Formula & Space group & System & Functional & Remark & Surface energy γ [J/m^2] \\
\hline
HfPd$_3$ & R$\bar{3}$m & (0001) facet, 4.6 Å film & r²SCAN+D3(BJ) & - & 2.1 \\
NbW3 & Fm-3m & (110) surface, 9.0 Å film & r²SCAN+SOC & - & 3.3 \\
Y$_6$BiSe$_5$ & C2/m & (010) facet, 18.4 Å film & r2SCAN meta-GGA & - & 0.9 \\
Ni$_2$Zn$_2$Ge & P$\bar{3}$m1 & (10$\bar{1}$0) facet, 10.2 Å film & r²SCAN+rVV10 & doubtful: it includes the strain energy of another functional's geometry & 2.0 \\
Fe2Co2PtNi & P-3m1 & (10-10) surface, 14.0 Å film & HSE06 hybrid DFT & doubtful: it includes the strain energy of another functional's geometry & 2.1 \\
Nb5Pd2 & I4/mmm & (100) surface, 6.6 Å film & r2SCAN meta-GGA & - & 2.6 \\
ScTiNi & P$\bar{6}$2m & (10$\bar{1}$0) facet, 14.5 Å film & r2SCAN meta-GGA & doubtful: it includes the strain energy of another functional's geometry & 2.1 \\
CoPS (cobalt phosphosulfide) & P2$_1$/c & (010) facet, 5.3 Å film & PET-OMat-S (machine-learned potential) & - & 1.1 \\
IrNi & I4$_1$/amd & (100) facet, 3.6 Å film & vdW-DF-C09 & doubtful: it includes the strain energy of another functional's geometry & 3.5 \\
Sc2RuIn & P4/mmm & (110) surface, 9.2 Å film & AM05 & doubtful: it includes the strain energy of another functional's geometry & 1.7 \\
MgHgZn$_2$Te$_4$ & P3m1 & (11$\bar{2}$0) facet, 8.8 Å film & r2SCAN meta-GGA & - & 0.2 \\
HfNiGe$_2$ & P4/nmm & (100) facet, 3.8 Å film & MACE-MPA-0 (machine-learned potential) & - & 1.3 \\